Compound & Space group & Case & Theory & Remark & Result \\
\hline
HfSiO4 & I41/amd & F on O's site next to interstitial H & HSE06 & - & charge-state transition level (0/+2) referenced to the VBM 3.93 eV; charge-state transition level (0/+2) under the CBM 3.31 eV \\
MgGeP₂ & I-42d, No. 122 & (101) face, top layer half a layer of P, then Mg, from the bulk band edges & HSE06 & - & ionization energy 5.11 eV \\
ordered Sn₀.₂₅Ge₀.₅Si₀.₂₅ & I-42d, No. 122 & (001) face, top layer 2 Ge, then SnSi and, on the other side, top layer SnSi, then 2 Ge & r²SCAN & - & mean E_surf 1.00 J/m^2; depth of empty surface states below the conduction band minimum 0.77 eV; directionally averaged mean tensile surface stress f 0.9 N/m \\
monoclinic ZrO₂ & P2₁/c, No. 14 & silicon-oxygen pair (Si(Zr)–Oᵢ) & HSE06 & the host may rearrange around Si_Zr–O_i(+2) & charge-state transition level (+1/+2) referenced to the VBM 1.03 eV; charge-state transition level (+1/+2) under the CBM 4.18 eV \\
Ti2VSe6 & C2/m & - & r²SCAN+rVV10 & - & total magnetic moment per atom 0.00 μ_B/atom \\
C54 TiSi₂ & - & migration of the In(Ti)–V(Ti) pair & r²SCAN & - & energy barrier for migration along [1 0 1] 4.07 eV; Em (3D, upper bound) 4.20 eV \\
Mg₂FeNbO₆ & R3, No. 146 & (11-20) face, top layer O, then O, O and Mg₂FeNb, from the bulk band edges & HSE06 & - & electron affinity (EA) 3.98 eV \\
zinc-blende GaAs & F-43m, No. 216 & boron-magnesium pair (B(Ga)–Mg(Ga)) & HSE06 & - & Eb for Fermi level at the valence band maximum (isolated defects minus complex) 0.06 eV; Eb for Fermi level in the middle of the gap (isolated defects minus complex) 0.06 eV; Eb for Fermi level at the conduction band minimum (isolated defects minus complex) 0.06 eV; Eb for neutral defects (isolated defects minus complex) 0.06 eV \\